Simulation summary

1. diamond cubic Si (Fd-3m), As on Si's site next to interstitial F, charge +1, spin 1/2, about Cs symmetry, nucleus: F with 2 Si at 1.73 to 1.84 Å, part of the defect, 1.84 Å from the atom with the most spin: r2SCAN on HSE06 geometries (remark: this charge is never the stable one; probably depends on the cell's size; rough, as it's sensitive to the k-mesh; in a test radical the isotropic part was over 25% off the all-electron value) isotropic ¹⁹F hyperfine coupling a 216 MHz, axial ¹⁹F hyperfine coupling b (A∥ = a + 2b) 6.97 MHz
2. [Ir(H2O)6]3+ cation in aqueous media, oct., spin mult. 1: ωB97M-V/SMD//B3LYP-D4 with no outer waters Wiberg bond order from Ir to water 0.39
3. CuAu-I ordered In0.5Ga0.5As (#115), gallium vacancy (VGa), alloy with ordered site occupancies, energetically preferred defect structure taken separately for each charge: r²SCAN (remark: not checked against measurements) relaxation volume (charge -3, Fermi level at the valence band top) -13.3 Å³, relaxation volume (charge -3, Fermi level at the conduction band bottom) -59.4 Å³, slope of the formation energy with tensile biaxial strain in the (001) plane (charge -3, Fermi level at the valence band top) 124 meV/%, slope of the formation energy with tensile strain under uniaxial stress along [100] of the tetragonal cell (charge -3, Fermi level at the valence band top) 61 meV/%
4. non-crystalline In–Ga–Zn oxide with [In]:[Ga]:[Zn] = 2:1:1, O atom (bonded to 3 In and 1 Ga; 3.65 Å from the defect) at an O vacancy holding two H (charge 0; as two H on metals; the missing O was bonded to 3 In and 1 Zn; nearest metals In at 2.0 Å, In at 2.2 Å, In at 2.3 Å, Zn at 3.1 Å and Ga at 3.6 Å): r²SCAN (remark: such values missed their lab check; a learned potential made the glass) quadrupole coupling C_Q of ¹⁷O -1.15 MHz, field-gradient asymmetry η 0.47